{"formula": "Al3PAs2", "sg": "#44", "xc": "revPBE", "lowest optical phonon at the zone centre (negative if imaginary) [cm⁻¹]": 97.33}